DFT results

With r2SCAN+rVV10, we obtain for the band of the antisymmetric Hf-Cl stretch of Cl bonded to Hf (one mode per cell) at the reacting site after the step N-H* + HfCl4 → N-HfCl3* + HCl on α-cristobalite SiO2(101) surface with 4.9 NH2/nm² (computational cell 1.6 nm² in area) (remark: one of several forms of this termination; the product may have lower forms; less sure, as it couples to atoms that were held) a share of the named motion in the band of 72 %.
With PBEsol, we obtain for the Sn–vacancy pair moving on the Ti sublattice in delta-TiN (path: the lowest for long-range travel) (remark: not checked against measurements) a migration barrier of 3.98 eV.